Computed values

When an atomically thin sheet of Ga2TeSe (space group R3m) (1 monolayer) is calculated with PBEsol+D3 (remark: doubtful), the IP is 5.01 eV. When the (010) face of titanium vanadium oxide TiVO4 (space group Cmmm) (13.2 Å slab) is calculated with vdW-DF2, the density of electronic states g(E) within roughly 0.2 eV on either side of the Fermi level is 0.358 states/eV per atom, the near-EF spin polarization is 100 % and the maximum site-projected spin moment is 1.069 μ_B. We ran vdW-DF-C09 on the intermetallic ZrGa2(010) surface (space group Cmmm) (13.0 Å slab) and found that its computed VBM–CBM gap is 0.00 eV. We ran DFT-PBEsol on an atomically thin sheet of W2S3Se (space group Cm) (2 layers thick) and found that its computed minimum direct band gap is 1.501 eV. When arsenic substituting for oxygen (As_O) in rock-salt MgO (1 of 27 replaced) is calculated with PBE0, the computed widest gap in the density of states around EF is 3.135 eV, the computed gap between the highest occupied and lowest unoccupied levels is 0.000 eV, the total magnetization of the cell is 1 μ_B and the maximum site-projected spin moment is 0.361 μ_B. Experiment gives undoped MgO (magnesia, Fm-3m) a band gap of 7.8 eV. We ran rev-vdW-DF2 on PbGeS3 (space group P2_1/c) and found that its average interlayer spacing is 6.991 Å. We ran DFT-PBE on an atomically thin sheet of indium gallium telluride InGaTe2 (remark: doubtful) and found that its IP is 5.18 eV. We ran DFT (r2SCAN) on the intermetallic Mg5In(10-10) surface (space group P-62m) (19.2 Å slab) and found that its density of electronic states g(E) within roughly 0.2 eV on either side of the Fermi level is 0.422 states/eV per atom. We ran DFT (LDA) on a neutral vacant selenium site (Vac_Se) in orthorhombic SiSe2 (36-site supercell, μ_Si at the Si-rich limit) (remark: doubtful: it includes the strain energy of another functional's geometry) and found that its defect formation enthalpy ΔHf is 1.51 eV. When the zinc-blende MgSe(110) surface (4.2 Å slab) is calculated with vdW-DF, the IP is 6.29 eV. When the (110) surface of WMo2 (space group I4/mmm) (4.4 Å film) is calculated with DFT-PBEsol, the density of electronic states g(E) within roughly 0.2 eV on either side of the Fermi level is 0.969 states/eV per atom. When a neutral vacant gallium site (Vac_Ga) (site 4 of 4) in gallium aluminum nitride Ga2AlN3 (space group Cm) (24-atom cell, chemical potentials of the pure elements) is calculated with MACE-MPA-0 (machine-learned potential), the defect formation enthalpy ΔHf is 6.95 eV. We ran rev-vdW-DF2 on bromine substituting for sulfur (Br_S) in TiSSe (space group P-3m1) (1 of 8 replaced) and found that its energy of substitution is -0.19 eV. When the (100) surface of NiFe (space group Pmmn) (3.8 Å film) is calculated with DFT (r2SCAN), the WF is 3.91 eV. When a neutral indium-on-aluminum antisite (In_Al) (site 5 of 5) in indium gallium aluminum nitride In2GaAl5N8 (space group P3m1) (48-atom cell, chemical potentials of the pure elements) is calculated with DFT-PBE, the defect formation enthalpy ΔHf is 3.04 eV. When intermetallic RuCoGaAl (space group P4mm) is calculated with DFT-PBE, the lowest zone-center optical phonon frequency (negative if imaginary) is 155.3 cm-1. We ran HSE06@PBE on arsenic substituting for sulfur (As_S) in a sheet of Al2SeS (1 of 8 replaced) and found that its computed widest gap in the density of states around EF is 1.352 eV, its computed gap between the highest occupied and lowest unoccupied levels is 0.991 eV, its total magnetization of the cell is 1 μ_B and its maximum site-projected spin moment is 0.194 μ_B. When a neutral titanium-on-zirconium antisite (Ti_Zr) (8-fold site) in hafnium zirconium titanium oxide HfZr2TiO8 (space group I-4) (supercell size: 24 atoms) is calculated with DFT-PBEsol, the mean outward displacement of first-shell atoms from the defect site is -0.065 Å and the maximum host-atom displacement is 0.093 Å. We ran DFT-PBE on the intermetallic RhCoAl2(110) surface (space group P4/mmm) (4.2 Å slab) and found that its surface formation energy is 2.07 J m-2. When a thin (10-10)-oriented layer of La (thickness ≈ 10 Å, Sc substituted for the outermost La) is calculated with DFT-PBEsol, the WF is 3.34 eV. We ran DFT-PBEsol on the (010) face of zirconium titanium silicide ZrTiSi2 (space group Pmn2_1) (13.4 Å slab) and found that its surface formation energy is 2.68 J m-2. We ran DFT (LDA) on the In2AlPSb2(11-20) surface (space group P3m1) (4.4 Å slab) and found that its electron affinity (EA) is 3.90 eV. We ran DFT-PBEsol on a neutral vacant aluminum site (Vac_Al) in α-LiAlO2 (supercell size: 52 atoms) and found that its mean outward displacement of first-shell atoms from the defect site is 0.119 Å and its maximum host-atom displacement is 0.123 Å. We ran DFT-PBEsol on the (11-20) surface of AlGaN2 (space group P3m1) (7.9 Å film) and found that its electron affinity (EA) is 3.61 eV.